When Sc–N bond cleavage in Sc(OH)<sub>2</sub>(H<sub>2</sub>O)-NHSc(OH)<sub>2</sub>(H<sub>2</sub>O) (a cluster model of ScN) by HF<sub>2</sub>⁻ in aqueous solution (explicit solvation by 3 further H2O, 1 mol dm⁻³ etchant, mechanism in which the metal first coordinates the new ligand) is calculated with ωB97M-V/C-PCM//B3LYP-D4 (remark: this method missed its lab check; includes the metal's uptake of water; the metal may hold too few waters; forms with a further bridge, which can be much lower, were left out), the Gibbs energy ΔG of the post-reactive complex relative to the reactants at infinite separation (25 °C) is -230.2 kJ mol⁻¹.

When the aqueous cleavage of the Si-C bond of SiF3-CH=CH2 (a cluster model of a low-k film, as made or after a plasma) by water (microsolvated by 3 additional waters, in pure water, associative channel) is calculated with LC-ωPBE-D3(BJ)/SMD//B3LYP-D4 (remark: this method missed its lab check), the Gibbs energy ΔG of the post-reactive complex relative to the reactants at infinite separation (25 °C) is -74.8 kJ mol⁻¹.

When aqueous H<sub>2</sub>O<sub>2</sub> oxidation, with HCl participating, of the Ge–Si bond in a cluster mimicking SiGe (GeH(OH)<sub>2</sub>-SiH<sub>3</sub>) (microsolvated by 3 additional waters, 1 M etchant with its components preassociated, oxidation via a stepwise route) is calculated with ωB97M-V/C-PCM//B3LYP-D4 (remark: this method missed its lab check), the Gibbs energy ΔG of the post-reactive complex relative to the reactants at infinite separation (25 °C) is -455.0 kJ mol⁻¹.

When the wet-etch reaction in which aqueous F⁻ breaks the Si-Si bond of silicon modeled as a Si(OH)<sub>3</sub>-SiH<sub>2</sub>SiH<sub>3</sub> cluster (associative attack at 1 molar etchant, with 3 more water molecules included explicitly) is calculated with ωB97M-V/C-PCM//B3LYP-D4 (remark: this method missed its lab check), the Gibbs energy ΔG of the post-reactive complex relative to the reactants at infinite separation (25 °C) is -85.1 kJ mol⁻¹.

We ran r2SCAN-D4/SMD//B3LYP-D4 on the H<sub>2</sub>O<sub>2</sub>-induced oxidation in water of the In–P linkage in an In(OH)<sub>2</sub>(H<sub>2</sub>O)–PH<sub>2</sub> cluster representing InP (no additional explicit water molecules, 1 M etchant, stepwise oxidation) (remark: this method missed its lab check; includes the metal's uptake of water; the metal may hold too few waters) and found that its Gibbs energy ΔG of the post-reactive complex relative to the reactants at infinite separation (25 °C) is -319.4 kJ mol⁻¹.

When the aqueous-phase peracetic acid oxidation of the Si-Ge bond in a Si(GeH<sub>3</sub>)(SiH<sub>3</sub>)(OH)-GeH<sub>3</sub> cluster representing SiGe (extra explicit H2O: 3, etchant: 1 mol/L, reaction type: multistep oxidation) is calculated with ωB97M-V/SMD//B3LYP-D4 (remark: this method missed its lab check; a structure keeps a stray imaginary mode), the Gibbs energy ΔG of the post-reactive complex relative to the reactants at infinite separation (25 °C) is -431.5 kJ mol⁻¹.

We ran LC-ωPBE-D3(BJ)/SMD//B3LYP-D4 on the aqueous Si(OH)<sub>2</sub>F-OSi(OH)<sub>3</sub> + H<sub>3</sub>PO<sub>4</sub> + H<sub>3</sub>O⁺ reaction (Si–O cleavage, SiO<sub>2</sub> cluster model) (associative mechanism, 3 additional explicit waters, preformed etchant complex at 1 mol/L) (remark: this method missed its lab check) and found that its Gibbs energy ΔG of the post-reactive complex relative to the reactants at infinite separation (25 °C) is 35.3 kJ mol⁻¹.

We ran ωB97M-V/SMD//B3LYP-D4 on HF attack on an In(OH)<sub>2</sub>(H<sub>2</sub>O)-PH<sub>2</sub> cluster representing InP with In–P bond rupture in aqueous medium (1 additional explicit water molecule(s), 1 M etchant, pathway starting with coordination of the new group to the metal) (remark: this method missed its lab check; includes the metal's uptake of water; the metal may hold too few waters) and found that its Gibbs energy ΔG of the post-reactive complex relative to the reactants at infinite separation (25 °C) is 6.1 kJ mol⁻¹.

We ran ωB97M-V/SMD//B3LYP-D4 on the aqueous cleavage of the Si-Ge bond of SiH2(GeH3)-GeH3 (a cluster model of SiGe) by F⁻ (4 further explicit waters, etchant at 1 mol/L, associative path) (remark: this method missed its lab check) and found that its Gibbs energy ΔG of the post-reactive complex relative to the reactants at infinite separation (25 °C) is -17.7 kJ mol⁻¹.

When the attack of aqueous HF<sub>2</sub>⁻, accompanied by NH<sub>4</sub>⁺, that breaks the Ge–Ge bond of the Ge cluster model GeH(OH)<sub>2</sub>-GeH<sub>3</sub> (associative mechanism, 3 additional explicit waters, preformed etchant complex at 1 mol/L) is calculated with PBE0-D3(BJ)/SMD//B3LYP-D4 (remark: this method missed its lab check), the Gibbs energy ΔG of the post-reactive complex relative to the reactants at infinite separation (25 °C) is 8.3 kJ mol⁻¹.

When Si–C bond cleavage in the SiC or SiCO cluster model Si(CH<sub>2</sub>SiH<sub>3</sub>)F<sub>2</sub>-CH<sub>2</sub>SiH<sub>3</sub> by HF in aqueous solution (associative attack at 1 molar etchant, with 3 more water molecules included explicitly) is calculated with LC-ωPBE-D3(BJ)/SMD//B3LYP-D4 (remark: this method missed its lab check), the Gibbs energy ΔG of the post-reactive complex relative to the reactants at infinite separation (25 °C) is -51.6 kJ mol⁻¹.

We ran ωB97M-V/C-PCM//B3LYP-D4 on the H<sub>2</sub>SO<sub>5</sub>-induced oxidation in water of the Ge–Si linkage in a GeH(OH)<sub>2</sub>–SiH<sub>3</sub> cluster representing SiGe (microsolvated by 3 additional waters, 1 M etchant with its components preassociated, oxidation via a stepwise route) (remark: this method missed its lab check) and found that its Gibbs energy ΔG of the post-reactive complex relative to the reactants at infinite separation (25 °C) is -453.4 kJ mol⁻¹.